Calculated properties

2H-MoS2 (P63/mmc) with Nb on 3.12% of the Mo sites (5.8×10²⁰ cm⁻³), bulk layered crystal, periodic array of neutral dopants, at the undoped r2SCAN+rVV10 lattice, no spin-orbit coupling by r²SCAN on r²SCAN+rVV10 geometries (remark: not checked against measurements) => ΔEV on doping (host-core aligned) 0.058 eV, VBM spectral weight 97 %, Nb character of the VBM 2.4 %, ΔEC on doping (host-core aligned) 0.026 eV, fraction of spectral weight preserved at the conduction band edge 97 %, Nb-projected weight of the conduction-band edge 0.4 %
zircon (ZrSiO4), oxygen divacancy, charge +1, spin 1/2, about C2v symmetry, nucleus: Si with 2 O at 1.65 Å, with the most spin by DD-PBE0 on HSE06 geometries (remark: the isotropic part lacks core polarization) => ²⁹Si Fermi contact term 67.7 MHz, anisotropic part b of the silicon-29 hyperfine interaction (where A∥ = a + 2b) -33.5 MHz
amorphous In-Ga-Zn oxide (In:Ga:Zn = 1:2:1), O atom (neighbours Ga at 1.79 Å (which has 4 O), Ga at 1.92 Å (4 O), In at 2.10 Å (6 O); 3.71 Å from the defect) at an O vacancy holding one H (charge -1; as H on metal; the missing O was bonded to 1 In and 2 Ga; nearest metals Ga at 1.9 Å, Ga at 1.9 Å, Zn at 3.0 Å, Ga at 3.1 Å and Ga at 3.2 Å) by r²SCAN ΔSCF (remark: not checked against measurements; a learned potential made the glass; it may ionize in a larger cell; metals trap two of the electrons, and in HSE06 such forms are almost never as stable as charge +1; includes a lasting rearrangement of the glass; without the cell's charged background, about 0.2 eV higher per unit of positive charge) => O 1s core-level shift (CLS) from the mean O binding energy in the pristine film -0.45 eV
sinoite (Si2N2O), Ni dopant on a Si site, charge +1, spin 5/2, about C1 symmetry, nucleus: Ni with 1 O at 1.75 Å and 3 N at 1.85 to 1.89 Å, part of the defect and with the most spin by hybrid DFT (HSE06) (remark: transition-metal guests' couplings missed their lab check; the orbital term is left out, and may be large) => b(⁶¹Ni) (A∥ = a_iso + 2b) -4.48 MHz
a-InGaZnO (In:Ga:Zn = 1:1:2), In atom (neighbours O at 2.06, 2.08, 2.09, 2.19 and 2.41 Å; nearest metal Ga at 2.88 Å), quenched sample no. 8, free of defects by LAK ΔSCF on r²SCAN geometries (remark: not checked against measurements; a learned potential made the glass) => In 3d core-level shift (CLS) from the mean In binding energy in the pristine film 0.27 eV
GaN(0001) carrying 3 Cl per 4 outermost Ga, recoil ejection of Ga from the surface, kick along the outward normal to the Ga atom, which has 3 Ga-N and 2 Ga-Cl bonds to the surface and lies 2.12 Å below the highest atom, 1.05 nm² cell at 0 K, one trajectory after a recoil of 7.093 eV, the departing fragment being the kicked atoms with any ligands that hung on them, less any that have broken away by r²SCAN molecular dynamics (remark: may be off, as the trajectory didn't conserve energy well) => perpendicular kinetic energy of the ejecting fragment, t = 219.34 fs 0.37 eV, perpendicular kinetic energy of the ejecting fragment, t = 373.72 fs 0.15 eV, perpendicular kinetic energy of the ejecting fragment, t = 424.24 fs 0.32 eV, perpendicular kinetic energy of the ejecting fragment, t = 488.8 fs 0.27 eV
short-circuited asymmetric capacitor of tetragonal PbTiO3 (001) (P4mm) on SrRuO3(001) with SrO termination, topped by Pd(001), film of 17 cation planes, TiO2-terminated on both sides, cubic SrRuO3 perovskite and fcc palladium adopting the film's in-plane lattice, abrupt single-domain model, polarized away from the top interface by PBEsol with a finer k-mesh on r²SCAN+rVV10 geometries (remark: the same calculation in HSE06 missed its lab check; carriers spilled into the film in r2SCAN+rVV10, so barriers and fields reflect a pinned band edge, not the interface) => electron Schottky barrier height with polarization pointing away from the interface 0.79 eV, electron Schottky barrier height with polarization pointing toward the interface -0.26 eV, hole injection barrier at the electrode from which the polarization points away 0.84 eV, p-type SBH (polarization into the interface) 1.90 eV
α-cristobalite SiO2(101) with 4.9 single silanols per nm², reaction O-Si(SiCl3)Cl2* + H2O2 → O-Si(SiCl3)Cl(OOH)* + HCl (co-reactant's ligand exchange; following O-H* + Si2Cl6 → O-Si(SiCl3)Cl2* + HCl; the grafted Si is bonded to one O of the surface; SiCl3 = trichlorosilyl), 1.63 nm² cell by HSE06-D3(BJ)//r²SCAN+rVV10 => calculated energy gap of the unreacted thin slab including surface states 6.80 eV, ε_HOMO of the starting slab relative to the vacuum level -8.32 eV, slab LUMO energy relative to vacuum before the reaction step -1.52 eV, calculated HOMO–LUMO gap of the thin slab after reaction (including surface states, any gaseous by-product removed) 6.25 eV, highest occupied level of the slab relative to the vacuum level after the reaction and removal of any gaseous product -8.23 eV, vacuum-aligned lowest empty level of the slab after reaction and purge of any gaseous product -1.98 eV
wurtzite AlN, Y dopant on an Al site paired with a Li dopant on an Al site, charge -1, spin 1/2, about Cs symmetry, nucleus: Y with 5 N at 2.15 to 2.70 Å, part of the defect, 2.16 Å from the atom with the most spin by hybrid DFT (HSE06) (remark: the isotropic part lacks core polarization) => ⁸⁹Y hyperfine A-tensor eigenvalue of smallest magnitude -2.32 MHz, intermediate-magnitude principal value of the ⁸⁹Y hyperfine tensor -2.86 MHz, largest-magnitude principal value of the ⁸⁹Y hyperfine tensor -19.9 MHz
monoclinic HfO2 (-111) slab, initially bare and then modified by exchanging O for 2 F (0.8 per nm²), recoil ejection of HfF from the surface, outward normal recoil on the HfF moiety as a whole, bridging ligands shared with neighbours included, surface coordination 6 Hf-O/2 F-Hf, Hf 1.59 Å down from the highest atom, 1.31 nm² surface cell, 0 K by r²SCAN+rVV10 on r²SCAN geometries (remark: not checked against measurements) => energy to remove a neutral HfF fragment to infinity without any relaxation 20.51 eV
amorphous InZnO_x (In/Zn = 2/1), O atom (bonded to 3 In and 1 Zn; 3.34 Å from the defect) at an O vacancy holding two H (charge +2; as one H on metal and a hydroxyl; the missing O was bonded to 4 In; nearest metals In at 2.1 Å, In at 2.3 Å, In at 2.3 Å, In at 2.7 Å and Zn at 3.7 Å) by DFT (r2SCAN) (remark: not checked against measurements; a learned potential made the glass; without the cell's charged background, about 0.2 eV higher per unit of positive charge; with the core hole its sign may differ) => O 1s XPS binding energy shift (initial-state approximation) referenced to the mean of all O sites in the defect-free film -0.22 eV, initial-state ΔBE(O 1s) vs. the same atom without the defect 0.17 eV
one H atom on free-standing monolayer h-BN, Stone–Wales defected, relaxed defect not equivalent on both faces, the upper face chosen by convention by HSE06-D3(BJ) on r²SCAN+rVV10 geometries (remark: r2SCAN+rVV10 missed the one such barrier measured; the atom heals the defect; partly strain, at r2SCAN+rVV10's lattice constant) => ETS for permeation (relative to the free atom) 0.52 eV, energy of the penetration transition state referenced to ½ H2 2.78 eV, ETS for crossing the sheet vs an adatom on the pristine sheet 0.55 eV